Task: estimate the r²SCAN result for Sc2InS4 in Fd-3m.
Answer: modulus of rigidity 20 GPa and Young's modulus of elasticity 54 GPa

Q: What does LDA give for Sc3Ir4Zn in P4/mmm, No. 123?
A: The modulus of rigidity is 90 GPa and the Young's modulus of elasticity is 236 GPa.

Task: estimate the r²SCAN result for Cu2Cd3P10 in R3m.
Answer: modulus of rigidity 47 GPa and Young's modulus of elasticity 115 GPa

Q: What does r²SCAN give for magnesium hexafluorostannate (MgSnF6) in R-3, No. 148?
A: The modulus of rigidity is 31 GPa and the Young's modulus of elasticity is 63 GPa.

Q: What does r²SCAN give for Ca3CuAg in P21/m, No. 11?
A: The modulus of rigidity is 13 GPa and the Young's modulus of elasticity is 35 GPa.

Q: What does r²SCAN+rVV10 give for Pb27CuSn8Te36 in Pm, No. 6?
A: The modulus of rigidity is 22 GPa and the Young's modulus of elasticity is 55 GPa.

Q: What does r²SCAN give for Sc4RuCu3 in P4/mmm, No. 123?
A: The modulus of rigidity is 47 GPa and the Young's modulus of elasticity is 123 GPa.

Q: What does r²SCAN+rVV10 give for K2Th2Se5 in Cmce, No. 64?
A: The modulus of rigidity is 21 GPa and the Young's modulus of elasticity is 54 GPa.

Task: estimate the r²SCAN result for Ta3Rh in Pm-3n, No. 223.
Answer: modulus of rigidity 118 GPa and Young's modulus of elasticity 304 GPa

Q: What does r²SCAN+U+rVV10 give for MgCoO2 in P21/m, No. 11?
A: The modulus of rigidity is 106 GPa and the Young's modulus of elasticity is 267 GPa.

Task: estimate the r²SCAN+rVV10 result for GeAsTe3 in R-3.
Answer: modulus of rigidity 16 GPa and Young's modulus of elasticity 41 GPa

Task: estimate the r²SCAN result for Nb5Pt3 in Cmmm, No. 65.
Answer: modulus of rigidity 66 GPa and Young's modulus of elasticity 181 GPa